Calculated properties

r2SCAN+D3(BJ)-ATM gives SnZnRbKTe4 (space group I222) a mean atomic volume of 33.9 Å^3/atom.

PET-MAD-S 1.6 (machine-learned potential) gives Cu2CdSnTe4 (space group I-42m) (+2.25% uniaxial strain along [100]) a mean atomic volume of 30.5 Å^3/atom.

HSE06 gives Cu2GeSTe2 (space group Imm2) a mean atomic volume of 24.0 Å^3/atom.

r2SCAN+rVV10 gives Cu3InS2 (space group C2/m) a mean atomic volume of 17.3 Å^3/atom.